Computed values

Compound, Space group, Case, Functional, Remark, Result
diamond-cubic germanium, -, "Pd_{Ge} center, spin state with total moment 1 μB for defect charge -1 and 0 μB for defect charge -2", HSE06, the spin is unsure, mass-weighted lattice relaxation ΔQ between the -1 and -2 charge states 3.98 amu^½ Å; largest atomic displacement between the -1 and -2 charge states 0.22 Å
"AlN(10-10) with NH2 and H coadsorbed on all surface Al and N sites, respectively (one per site)", -, "reaction N-AlMeCl* + NH2 → N-AlMe(NH2)* + Cl (ligand's substitution by a radical; following N-H* + AlMe2Cl → N-AlMeCl* + CH4; the grafted Al is bonded to one N and one NH2 of the surface), 0.93 nm² supercell", transition-state theory on HSE06-D3(BJ)//r²SCAN+rVV10, not checked against measurements; the products lie above the transition state, "log_10 r for barrier crossing from the gas phase (r in s⁻¹ per unoccupied site, p = 1 Torr, T = 100 °C) -7.0; log_10 r for barrier crossing from the gas phase (r in s⁻¹ per unoccupied site, p = 1 Torr, T = 200 °C) -5.1; log_10 r for barrier crossing from the gas phase (r in s⁻¹ per unoccupied site, p = 1 Torr, T = 300 °C) -3.9; log_10 r for barrier crossing from the gas phase (r in s⁻¹ per unoccupied site, p = 1 Torr, T = 400 °C) -3.0; decadic logarithm of the unimolecular rate constant (s⁻¹) for reaction of the adsorbed complex at 100 °C -1.1; decadic logarithm of the unimolecular rate constant (s⁻¹) for reaction of the adsorbed complex at 200 °C 1.1"
reaction Ru(C6H6)(chd)* → Ru(cyclo[CCHCHCHCHCH])(chd)* + H* on Al-terminated RuAl(100) precovered with 4.3 C2H5 per nm², -, "1.61 nm² cell, chd: 1,3-cyclohexadiene", rev-vdW-DF2, "the barrier may be too high, as the path starts above the reactants' lowest state; the barrier may be too low, as DFT didn't follow the whole path", "C–H distance in the transition state, breaking bond 1.52 Å; imaginary frequency of the transition state (magnitude, rigid slab) 679 1/cm; net charge on the adsorbate at the saddle point (Bader partitioning) -1.44 e; ΔE_ZPE‡ for the forward reaction -0.18 eV"
amorphous phase of In-Ga-Zn-O with 1:2:1 cation stoichiometry, -, "In atom (bonded to 5 O at 2.11 to 2.34 Å), defect-free quenched configuration #6", r2SCAN, "such values missed their lab check, which had only other elements; a learned potential made the glass", ¹¹⁵In NMR quadrupolar coupling parameter C_Q 198 MHz; asymmetry parameter of the nuclear quadrupole interaction 0.81
"TiSi2(111) surface reaction SiHCl3* → SiCl3* + H* (C54 structure, Si-terminated slab, 10.3 at./nm² of preadsorbed Cl)", -, surface cell area 1.36 nm², rev-vdW-DF2, "the layer has a lower arrangement that the search missed; the barrier may be too high, as the path starts above the reactants' lowest state; the surface itself rearranges; counts from the reactant's rearranged layer; the top may be too high, as its layer is in a higher form than the reactant's; may include a further rebuilding of the surface; a lower path, on which other bonds change too, may exist", "Si–H distance in the transition state, breaking bond 2.26 Å; imaginary frequency of the transition state (magnitude, rigid slab) 844 1/cm; net charge on the adsorbate at the saddle point (Bader partitioning) -0.61 e; ΔE_ZPE‡ for the forward reaction -0.10 eV"
O out-diffusion at the Mo/Si-terminated (110) face of tetragonal MoSi2, -, "5.6 at./nm² of adsorbed O (3 per simulation cell), weakest-bound atom migrating from the deeper (2.15–4.3 Å) to the shallower (≤ 2.15 Å) subsurface region, most stable site in each, others as surface spectators", RPBE + harmonic transition-state theory on rescaled rev-vdW-DF2 geometries and vibrations, not checked against measurements, common logarithm of the first-order rate constant (s⁻¹) at 200 °C 5.0; common logarithm of the first-order rate constant (s⁻¹) at 300 °C 6.4; common logarithm of the first-order rate constant (s⁻¹) at 400 °C 7.4
cubic yttrium sesquioxide, Ia-3, "Bi_{Y} center, Y site in a shell of 6 O, mean radius 2.28 Å, charge states -3 and -4 with net moments of 1 μB and 0 μB respectively", HSE06, one charge is never the lowest (negative U); it has rearranged away from the named sites; the same atoms are lower as another defect, mass-weighted lattice relaxation ΔQ between the -3 and -4 charge states 3.46 amu^½ Å; largest atomic displacement between the -3 and -4 charge states 0.25 Å
surface dissociation of AlH2(acac)* into AlH2* and acac* on Al-terminated NiAl(100), -, acac: acetylacetonate, optB88-vdW//rev-vdW-DF2, the same calculation in rev-vdW-DF2 missed its lab check; a bond is so stretched that an adsorbate may be little more than its pieces, forward activation barrier from the adsorbed reactant 0.92 eV
the reaction Ru(PF3)2* → Ru(PF3)* + PF3* on Ru/Si-terminated CsCl-type RuSi(110) precovered with 6.2 P per nm², -, 0.97 nm² cell, rev-vdW-DF2, "the surface itself rearranges; the layer rearranges into a higher form than its reference, and a lower one may exist", "Ru–P distance in the transition state, breaking bond 3.35 Å; imaginary frequency of the transition state (magnitude, rigid slab) 35 1/cm; net charge on the adsorbate at the saddle point (Bader partitioning) -0.23 e; ΔE_ZPE‡ for the forward reaction -0.05 eV"
"SiO2(101) (α-cristobalite, 4.9 single silanols/nm²)", -, "reaction O-SiH3* + H2Se → O-SiH2(SeH)* + H2 (co-reactant's ligand exchange; following O-H* + SiH3(NiPr2) → O-SiH3* + HNiPr2; the grafted Si is bonded to one O of the surface), 1.63 nm² supercell", HSE06-D3(BJ)//r²SCAN+rVV10 with a CCSD(T) cluster correction, r2SCAN+rVV10 missed its lab check on barriers, "reaction barrier with respect to the adsorbed initial state 1.95 eV; energy of the activated complex with the isolated reactants taken as zero 1.49 eV; Ea,rev (from adsorbed products) 2.31 eV"
vapor-phase conversion of Ru(CH2CHCHCH2)(CO)2 into RuH(CH2CHCHCH2)(OH)(CO)2 via H2O oxidative addition, -, -, transition-state theory with Eckart tunneling on CCSD(T)//ωB97X-D3(BJ), "the same calculation in ωB97M-V missed its lab check on rates; part of the path wasn't followed, so the barrier may be higher; may be far slower at low pressure; its basis overbinds saddles with such heavy atoms, so the barrier is probably too low", "log10 rate constant (cm3 molecule-1 s-1, 100 °C, high-P limit) -26.9; log10 rate constant (cm3 molecule-1 s-1, 200 °C, high-P limit) -24.2; log10 rate constant (cm3 molecule-1 s-1, 300 °C, high-P limit) -22.3; log10 rate constant (cm3 molecule-1 s-1, 400 °C, high-P limit) -21.0"
monoclinic zirconium(IV) oxide, -, "(La_{Zr}–Ge_{Zr}) defect complex, charge 0, spin 1/2, about C1 symmetry, nucleus: Zr with 7 O at 2.06 to 2.21 Å, 2.18 Å from the atom with the most spin", HSE06, "a lower, rearranged state exists; the isotropic part is numerically unsure by about 3 MHz; the isotropic part lacks core polarization", ⁹¹Zr isotropic hyperfine coupling constant 6.37 MHz